Task: estimate the DFT-LDA result for quartz (silica) (P3221, No. 154).
Answer: static dielectric constant 4.7
Experimentally, SiO2 (P3221) has a static permittivity of 4.3 (quartz, 293 K).

Task: estimate the DFT (PBE) result for B1 calcium sulfide (+1% uniaxial strain along [001]).
Answer: static dielectric constant 12.4
As measured, unstrained CaS (Fm-3m) has a static permittivity of 9.3.